DFT results

r2SCAN+U run on SrCu2O4 [Ibam] finished: rigidity modulus = 31 GPa, tensile modulus = 77 GPa
DFT-r2SCAN run on ZrCuSiAs-type LaZnAsO [P4/nmm] finished: rigidity modulus = 42 GPa, tensile modulus = 106 GPa
DFT-r2SCAN run on BaMn3 [P63/mmc] finished: rigidity modulus = 14 GPa, tensile modulus = 34 GPa
DFT-PBEsol run on ScNbC2 [R-3m] finished: rigidity modulus = 173 GPa, tensile modulus = 418 GPa